formula	symmetry	theory	⟨ε2^inter⟩ (800–2500 nm)
Ti2BC	Cmcm	r2SCAN meta-GGA	18